Calculated properties

compound & symmetry & functional & result \\
\hline
monoclinic Al$_{7}$La$_{2}$ & C2/m & r2SCAN meta-GGA & lowest optical phonon frequency at Γ 24 1/cm; highest zone-centre vibrational wavenumber excluding the longitudinal-optical (LO) shift 336 1/cm \\
cubic Fe$_{4}$MnZnO$_{8}$ & F-43m & r²SCAN+U & lowest optical phonon frequency at Γ 127 1/cm \\
double perovskite OsYSr$_{2}$O$_{6}$ & - & r2SCAN meta-GGA & lowest optical phonon frequency at Γ 86 1/cm \\
sulvanite-type TaCu$_{3}$Te$_{4}$ & - & r²SCAN+rVV10 & lowest optical phonon frequency at Γ 64 1/cm; maximum zone-center phonon frequency with LO-TO splitting 228 1/cm; mean wavenumber of the polar vibrational modes 120 1/cm \\
In2VO5 & Pnma & r²SCAN+U & lowest optical phonon frequency at Γ 72 1/cm \\
perovskite FeDyO$_{3}$ & - & r²SCAN+U & lowest optical phonon frequency at Γ 80 1/cm \\
monoclinic Ba$_{3}$Ge$_{2}$P$_{4}$ & P2$_{1}$/c & r²SCAN+rVV10 & lowest optical phonon frequency at Γ 37 1/cm; maximum zone-center phonon frequency with LO-TO splitting 353 1/cm; largest eigenvalue of the static dielectric tensor 20.5 \\
FeB-type HfB & - & r2SCAN meta-GGA & lowest optical phonon frequency at Γ 129 1/cm; highest zone-centre vibrational wavenumber excluding the longitudinal-optical (LO) shift 645 1/cm \\
Mg2MnF6 & P-31m & r²SCAN+U & lowest optical phonon frequency at Γ 144 1/cm \\
rhombohedral GaGeTe & R-3m & r²SCAN+rVV10 & lowest optical phonon frequency at Γ 42 1/cm; maximum zone-center phonon frequency with LO-TO splitting 297 1/cm; out-of-plane ε$_{0}$ 8.79 \\
tetragonal CoNiLiF$_{6}$ & P4$_{2}$nm & r²SCAN+U & lowest optical phonon frequency at Γ 67 1/cm \\
orthorhombic VTiO$_{4}$ & Cmmm & r²SCAN+U & lowest optical phonon frequency at Γ -188 1/cm \\
orthorhombic FeSrSbO$_{5}$ & Pbam & r2SCAN meta-GGA & lowest optical phonon frequency at Γ 87 1/cm \\
orthorhombic GaSr$_{3}$Ge$_{3}$ & Imm2 & r2SCAN meta-GGA & lowest optical phonon frequency at Γ 55 1/cm; highest zone-centre vibrational wavenumber excluding the longitudinal-optical (LO) shift 240 1/cm \\
cristobalite-type BPO4 & I-4 & r²SCAN+rVV10 & lowest optical phonon frequency at Γ 249 1/cm; maximum zone-center phonon frequency with LO-TO splitting 1274 1/cm \\
monoclinic V$_{3}$Pb$_{2}$O$_{9}$ & Cc & r²SCAN+U & lowest optical phonon frequency at Γ 2 1/cm \\
orthorhombic MgSiAsP & I2$_{1}$2$_{1}$2$_{1}$ & r²SCAN+rVV10 & lowest optical phonon frequency at Γ 102 1/cm; maximum zone-center phonon frequency with LO-TO splitting 497 1/cm \\
tetragonal InAs$_{2}$Te & P4/mmm & r²SCAN+rVV10 & lowest optical phonon frequency at Γ -164 1/cm; highest zone-centre vibrational wavenumber excluding the longitudinal-optical (LO) shift 180 1/cm \\
LaSbS3 & Pnma & r²SCAN+rVV10 & lowest optical phonon frequency at Γ -33 1/cm; maximum zone-center phonon frequency with LO-TO splitting 324 1/cm \\
orthorhombic Fe$_{2}$La$_{2}$S$_{5}$ & Cmc2$_{1}$ & r2SCAN meta-GGA & lowest optical phonon frequency at Γ 56 1/cm \\
spinel MnFe2O4 & Fd-3m & r²SCAN+U & lowest optical phonon frequency at Γ 128 1/cm \\
Ag2BeSiS4 & Pc & r²SCAN+rVV10 & lowest optical phonon frequency at Γ 39 1/cm; maximum zone-center phonon frequency with LO-TO splitting 591 1/cm; largest eigenvalue of the static dielectric tensor 8.34 \\
triclinic Cu$_{5}$O$_{10}$As$_{2}$ & P-1 & r²SCAN+U & lowest optical phonon frequency at Γ 77 1/cm \\
tetragonal MnMg$_{4}$S$_{5}$ & I-4 & r²SCAN+rVV10 & lowest optical phonon frequency at Γ 114 1/cm \\